{"compound": "Ca2 Ge1 O5 Zn1", "space_group": "#62", "method": "r²SCAN", "cell volume per atom [Å³/atom]": 12}
{"compound": "magnesium indium aluminum sulfide (MgInAlS4)", "space_group": "#62", "method": "r2SCAN+rVV10", "cell volume per atom [Å³/atom]": 21}
{"compound": "IrCuGe2", "space_group": "Pmc21", "method": "r²SCAN", "cell volume per atom [Å³/atom]": 15}
{"compound": "B12 Bi1 Pb1 Sc7", "space_group": "#25", "method": "r2SCAN+rVV10", "cell volume per atom [Å³/atom]": 12}
{"compound": "palladium antimonide (Pd5Sb)", "space_group": "#12", "method": "r²SCAN", "cell volume per atom [Å³/atom]": 16}
{"compound": "EuCo5 intermetallic", "space_group": "#62", "method": "r²SCAN", "cell volume per atom [Å³/atom]": 15}
{"compound": "samarium nickel antimonide (SmNiSb2)", "space_group": "#129", "method": "r²SCAN", "cell volume per atom [Å³/atom]": 23}
{"compound": "Pt5Cu intermetallic", "space_group": "#139", "method": "r²SCAN", "cell volume per atom [Å³/atom]": 15}